Simulation summary

Task: estimate the MACE-MPA-0 (machine-learned potential) result for V2MnBaK2O8 (P-3m1) (under biaxial strain of +2% in the (11-20) plane).
Answer: E_strained − E_unstrained 3.979 meV per atom and average in-plane normal stress (+ tensile, − compressive) 1.950 GPa